Computed values

tetragonal intermetallic FeCu (P4/mmm)
functional: vdW-DF-cx
remark: doubtful: the cell and its end members may not have kept one structure
energy of mixing from Cu and Fe in the Fm-3m structure: 140.8 meV/atom

cubic intermetallic Fe₃Cu (Pm3̄m)
functional: DFT-PBEsol
remark: doubtful
energy of mixing from Cu and Fe in the Fm-3m structure: 86.44 meV/atom